With ωB97M-V//r²SCAN+rVV10, we obtain for the reaction CH3* + H* → CH4(g) (recombinative desorption) at two bonded surface atoms (Ga-CH3 and N-H) on otherwise bare Al0.5Ga0.5N(10-10) (1.27 nm² slab cell) (remark: not checked against measurements; one random arrangement of the alloy) a reaction energy ΔE_r to the isolated products of 1.71 eV, an energy of reaction to the adsorbed products (desorption not included) of 1.42 eV and a desorption energy of the gaseous product of 0.30 eV.

With rev-vdW-DF2, we obtain for the reaction Al(N(CH3)2)(acac)* → Al(N(CH3)2)* + acac* on Al-terminated NiAl(100) (acac: acetylacetonate) (remark: this method missed its lab check) an activation energy from the adsorbed reactant of 0.99 eV.

Calculations on the aqueous transformation of the reactants HCl and Al(OH)2(NHAlF2(H2O))(H2O) into the products Al(OH)2(NH2)(H2O) and AlF2Cl(H2O) (non-ionized species at 1 mol·L⁻¹ in pure water, solvent not modeled explicitly) with PBE0-D3(BJ)/SMD//B3LYP-D4 (remark: checked against only a few measurements) yield a ΔG_rxn at 25 °C of -57.0 kJ/mol.

Calculations on a free-standing (101) nanofilm (thickness 1.32 nm) of tetragonal Pt2Si (space group I4/mmm, tetragonal) (12-atomic-layer slab, Pt-terminated on both sides, unrelaxed spacing of 0.82 Å to the subsurface Si layer) with r²SCAN yield a density of states at the Fermi level of 0.337 states/(eV atom).

With ωB97X-D3(BJ), we obtain for gaseous Pt(CO)3(PMe3)⁻ (doublet, in loosely held pieces, anion of: tricarbonyl(trimethylphosphine)platinum) a Hirshfeld partial charge on platinum of 0.00 e and a Hirshfeld atomic spin population of platinum of 0.16.

Calculations on initially bare diamond(100), with symmetric dimers (2×1), after adsorbing 11.9 HF per nm² (lateral cell area of 1.01 nm²) with HSE06//r²SCAN+rVV10 (remark: r2SCAN+rVV10 missed its lab check on level shifts; r2SCAN+rVV10's magnetism here may be an artefact) yield a ΔE_vac vs. the unmodified surface (referenced to the potential deep in the slab) of 0.28 eV.

With PBEsol, we obtain for Hf0.75Zr0.25O2 (polar orthorhombic Pca2₁) doped with Ga on 12.5% of the cation sublattice and charge-balanced by vacancies on 3.12% of O sites (stress-free, Hf21Zr7Ga4O62 SQS supercell, one configuration) (remark: not checked against measurements) an arithmetic mean of the Voigt and Reuss bulk moduli of 186 GPa and a shear modulus G (VRH) of 82 GPa.

Calculations on substitutional Sr on the Ga site (SrGa) in beta-Ga2O3 (space group C2/m, monoclinic) (Ga site surrounded by 6 O atoms averaging 2.00 Å away, m_tot(q = 0) = 1 μB, m_tot(q = -1) = 0 μB) with HSE06 (remark: the same atoms are lower as another defect; the carrier changes its orbital on the way; the host also self-traps holes; such barriers missed their lab check, and real ones can be far lower) yield a Marcus barrier for hole capture in charge state -1 of 0.01 eV.

With RPBE, we obtain for diffusion of the pair of substitutional Cl and a vacancy on Al sites along the Σ5 (310)[001] symmetric tilt grain boundary in θ-CuAl2 (remark: not checked against measurements) an E_seg relative to the same defect in bulk CuAl2 (negative = bound) of -1.36 eV.

With PBEsol ΔSCF on r²SCAN geometries, we obtain for Li in an interstitial position complexed with substitutional Be on the Ga site (Li_{i}–Be_{Ga}) in ZB GaAs (charge 0, atom: Be with 4 As at 2.24 to 2.35 Å and 1 Li at 2.41 Å, part of the defect) (remark: such values missed their lab check, which had only other elements; one k-point can split like atoms by about 0.3 eV; less sure, as charge may have moved towards the hole) a Be 1s core-level shift with respect to Be_Ga in the -1 charge state of 0.42 eV.

With r²SCAN ΔSCF on r²SCAN+rVV10 geometries, we obtain for a P atom (in Cl2P; bonded to 2 Cl, and to Si of the surface) of reacted PCl3 (split into Cl2P (on Si) and Cl (on Si)) on Si(100)-(2×1) slab with one OH at the same end of every dimer in a row and one H at the opposite end (adsorption density 0.85 nm⁻²) (remark: not checked against measurements; the surface is metastable, as it has a lower form; other products may be lower; less sure, as electrons probably drifted into a level that the hole pulls down) a ΔE_B(P 2p3/2) relative to P bound to 3 Cl in PCl3(g) of -3.83 eV and a final-state contribution to the P 2p3/2 core-level shift relative to P bonded to 3 Cl in gas-phase PCl3 of -2.26 eV.

With optB88-vdW//rev-vdW-DF2, we obtain for the COOH adsorbate on the Ir(111) slab with a pre-existing adlayer of 1.9 Cp rings/nm² (simulation cell of 1.61 nm² in the surface plane) (remark: the same calculation in rev-vdW-DF2 missed its lab check on clean surfaces; the layer has a lower arrangement that the search missed) a ΔE_form with H2O, CH4 and H2 gases as the energy reference of 0.95 eV.

With RPBE, we obtain for a single Zr adatom at an A step (with a square microfacet) of Pd(111) (remark: the same calculation in r2SCAN+rVV10 missed its lab check on barriers; the adatom is metastable, as it's lower once it enters or rearranges the surface; the slab's magnetism may be an artefact) a hop barrier on the terrace at the top of the step of 0.063 eV, an E_d for hopping along the lower side of the step edge of 0.555 eV, a step-descent barrier by hopping, from the upper step edge of 1.272 eV, a saddle-point energy for hopping down the step relative to the terrace-diffusion saddle point of 1.209 eV, an E_ex for descent of the step (from the upper edge) of 0.198 eV and a Schwoebel barrier for exchange at the step edge (descent saddle less terrace saddle) of 0.135 eV.

Calculations on Cl diffusion in bulk fcc Rh with RPBE (remark: the same calculation in r2SCAN missed its lab check) yield a Q_d, including any defect formation of 2.60 eV.

Calculations on zb-ZnS:Cd with Cd on 50% of cation sites (stress-free, Zn24Cd24S48 SQS supercell, one configuration) with r²SCAN (remark: not checked against measurements) yield an energy above the wurtzite phase of -2.6 meV per formula unit.

Calculations on an In atom (neighbours O at 2.07, 2.09, 2.13, 2.16 and 2.17 Å; nearest metal Zn at 3.21 Å; 2.67 Å from the defect) at interstitial H (charge +1; as a hydroxyl; nearest metals In at 2.7 Å, In at 2.7 Å, In at 2.9 Å, Zn at 3.1 Å and In at 3.1 Å) in In-Ga-Zn oxide (amorphous, 10:1:1 metal atomic ratio) with HSE06 ΔSCF on r²SCAN geometries (remark: not checked against measurements; a learned potential made the glass; without the cell's charged background, about 0.2 eV higher per unit of positive charge) yield an In 3d chemical shift in binding energy, referenced to the average of all In sites in the defect-free film of 0.09 eV.

Calculations on interfacial Si at coincident Cu(001)/TiN(001) (solute coverage 1 atom per 0.83 nm², 13:9 coincidence cell, 33.7° rotation, TiN strained 1.5% and 1.5%) with r²SCAN (remark: not checked against measurements; an idealized interface, with no sites tried inside the TiN) yield a min E_seg vs. substitutional solute in bulk Cu (E_seg < 0: segregation favored) of -0.34 eV.

With RPBE//r²SCAN+rVV10, we obtain for the reaction O-H* + Sn(hmds)2 → O-Sn(hmds)* + SiMe3(NHSiMe3) (first ligand exchange; hmds = bis(trimethylsilyl)amido) on hydroxylated rutile SnO2(110), with 4.7 terminal OH and 4.7 bridging OH per nm² (1.29 nm² cell) (remark: r2SCAN+rVV10 missed its lab check on barriers; other bonds change too; sensitive to the slab's thickness; the path ends above the lowest product, and the step's own rise may be far lower) a ΔE‡_overall, largest rise from any state to a subsequent one, desorption step included of 2.01 eV.

With PBEsol on HSE06 geometries, we obtain for substitutional S on the C site complexed with substitutional Mg on the Si site (SC–MgSi) in 4H-SiC (4H polytype, charge +1, spin 1/2, on the quasi-cubic site of C and the quasi-cubic site of Si, about C1 symmetry, nucleus: Mg with 4 C at 2.02 to 2.57 Å and 1 S at 2.36 Å, part of the defect, 2.1 Å from the atom with the most spin) an e²qQ/h for ²⁵Mg of -17.6 MHz and an integrated spin magnetization in the atom's Voronoi volume of 0.044 electrons.

With RPBE//r²SCAN+rVV10, we obtain for the reaction Hf* + 4 Cl* + 3 Hdmae(g) → Hf vacancy + HfCl(dmae)3(g) + 3 HCl(g) (dmae = 2-dimethylaminoethoxide) at a top Hf atom (originally bonded to 4 O and 3 Cl) on chlorinated m-HfO2(-111) with 9.2 Cl/nm² (lateral cell area of 1.31 nm²) (remark: r2SCAN+rVV10 missed its lab check on which materials etch; includes the strain of a crowded layer; may include a rearrangement of the surface) an overall reaction energy per atom removed of -1.32 eV.

Calculations on the aqueous-phase reaction of H2O with SiH(SiH3)2-SiH3 (Si cluster model) that breaks the Si-Si bond (adduct-free direct route in pure H₂O, 2 explicit waters in addition to the reactants) with ωB97M-V/C-PCM//B3LYP-D4 (remark: this method missed its lab check) yield an activation free energy at 25 °C (largest rise from the reactants or any earlier minimum) of 161.8 kJ/mol and a log10(k_Eyring/s⁻¹) per bond at 25 °C in pure water of -15.6.

With r²SCAN+rVV10//rev-vdW-DF2, we obtain for N2H4* → NH2NH* + H* on Ru(10-15) at a TMM precoverage of 2.2 nm⁻² (1.35 nm² cell, tmm: trimethylenemethane) (remark: not checked against measurements; the layer rearranges into a lower form than its reference; the layer has a lower arrangement that the search missed; the search may have missed a lower arrangement of the layer) a reaction energy relative to isolated adsorbed species, without coadsorbate interactions of -0.63 eV.

With transition-state theory with Eckart tunneling on ωB97M-V//ωB97X-D3(BJ), we obtain for the gas-phase protolysis Pt(MeCp)(CH3)3 + CH3CH2OH → Pt(CH3CH2O)(CH3)3 + MeCpH (MeCpH: 1-methylcyclopentadiene) (remark: this method missed its lab check on rates) a common logarithm of the high-pressure limiting rate coefficient in cm³ molecule⁻¹ s⁻¹ at 100 °C of -29.3, a common logarithm of the high-pressure limiting rate coefficient in cm³ molecule⁻¹ s⁻¹ at 200 °C of -25.7, a common logarithm of the high-pressure limiting rate coefficient in cm³ molecule⁻¹ s⁻¹ at 300 °C of -23.9 and a common logarithm of the high-pressure limiting rate coefficient in cm³ molecule⁻¹ s⁻¹ at 400 °C of -22.6.

Calculations on one impact of a neutral 50 eV Ar atom on amorphous SiO2 with 1.4 free OH per nm² (incident along the normal, aimed at a point 0.1 Å from the highest Si atom, on a line that passes 1.28 Å from O at the top and 1.96 Å from H 0.1 Å above the top, slab at 0 K, depths below the host's highest atom, negative above it) with r²SCAN molecular dynamics (remark: one trajectory, not a mean; a learned potential made the glass) yield a r(projectile–nearest atom) at t = 0.8 fs of 3.33 angstrom, a r(projectile–nearest atom) at t = 5 fs of 2.74 angstrom, a r(projectile–nearest atom) at t = 9.2 fs of 2.20 angstrom, a r(projectile–nearest atom) at t = 13.6 fs of 1.79 angstrom, a r(projectile–nearest atom) at t = 18.4 fs of 1.52 angstrom and a r(projectile–nearest atom) at t = 20.9 fs of 1.39 angstrom.